First-principles data

When C14H14N4O6 in P-1 (ε_[100] = -1.5%, uniaxial) is calculated with r2SCAN+D3(BJ), the mean lateral strain ε_lat is 0.374 %.
When BaSr2AlO4F in I4/mcm (-2.4% biaxial strain parallel to (110)) is calculated with r2SCAN+D3(BJ)-ATM, the direction-averaged hole mass mh (harmonic mean) is 1.785 m_e, the total energy per atom referenced to zero strain is 11.86 meV atom⁻¹ and the mean in-plane stress (negative in compression) is -5.589 GPa.
We ran GAM on C2Cl16Si6 in P-1 (pressurized to 1.5 GPa) (remark: doubtful) and found that its electron effective mass is 1.20 m_e.
When CaMgNiGa2 in P4/mmm (pressurized to 3 GPa) is calculated with r²SCAN, the V/N is 19.0 Å³/atom.
We ran LDA on Ag2AuCu5 in Amm2 (pressurized to 15 GPa) and found that its density of states within about 0.2 eV of the Fermi energy is 0.263 states/eV per atom.
We ran r²SCAN on NbSi in P63/mmc and found that its density of states within about 0.4 eV of the Fermi energy is 0.558 states/eV per atom and its ΔE relative to Cmmm is 10.70 meV atom⁻¹.
When Ag2Li2TiS4 in I-42m (ε_[001] = +1%, uniaxial) is calculated with HSE06, the calculated band gap Eg is 2.97 eV.
When Sn2BiAsSe2S3 in Cm is calculated with SG4, the V/N is 24.9 Å³/atom.
We ran WC on Pb3CdTe4 in R-3m and found that its calculated band gap Eg is 0.35 eV.
When Ag5Au3 in P2/m is calculated with r2SCAN+rVV10, the V/N is 17.0 Å³/atom.
We ran PBEsol on SrMoO4 in I41/a (pressurized to 16 GPa) (remark: doubtful) and found that its electron effective mass is 3.07 m_e.
We ran PBEsol on Sc5PAs4 in Immm and found that its density of states within about 0.2 eV of the Fermi energy is 0.141 states/eV per atom.
We ran optB88-vdW on SrTlO6Br in P312 and found that its second-order elastic constant C33 is 86.36 GPa, its second-order elastic constant C44 is 30.64 GPa, its Poisson's ratio (Voigt–Reuss–Hill average) is 0.340, its longitudinal sound speed in the polycrystalline material is 4.492 km s⁻¹, its polycrystalline shear wave velocity is 2.211 km s⁻¹ and its elastic-constant Debye temperature TD is 298.0 K.
We ran vdW-DF2 on Hg2CdSTe2 in I-4m2 (remark: without LO-TO splitting) and found that its highest-frequency Γ mode without LO–TO splitting is 218 cm^-1.
We ran PBEsol on InAlGe2O7 in C2/m and found that its mean bond length between the Al site and its 6 nearest neighbours is 1.941 angstrom.
When Mn5B6 in Cmmm (non-spin-polarized) is calculated with r²SCAN, the V/N is 7.7 Å³/atom.